At the PET-OMat-S (machine-learned potential) level, AlCo$_{4}$Mn$_{2}$Ge [R$\bar{3}$m] shows a volume per atom of 11.6 A^3/atom.